Simulation summary

We ran PBEsol ΔSCF on r²SCAN+rVV10 geometries on a Mo atom (in Cl3HMoO; bonded to O and 3 Cl, and to O of the surface) of the adsorbed product of the step O-MoCl4* + H2O → O-MoCl3(OH)* + HCl (earlier: MoCl5 binds at O-H and loses Cl as HCl) on α-cristobalite SiO2(101) with 4.9 single silanols per nm² (coverage 0.61 per nm²) (remark: its lab check passed, but had no case like this; its calibration, in a metal, may not carry over; the product may have lower forms; about the mean of a spin-split line; functionals disagree widely; less sure for a transition metal in a compound) and found that its core-level Mo 3d5/2 binding energy (from the vacuum level of the adsorbate-free surface, calibrated to one measured line) is 237.80 eV.
When the gas-phase dissociative ionization e⁻ + InMe(acac) → InMe + acac⁺ (rearranged) + 2 e⁻ (acac: acetylacetonato) is calculated with ωB97M-V//ωB97X-D3(BJ) (remark: not checked against measurements), the thermochemical threshold energy at 0 K is 10.66 eV.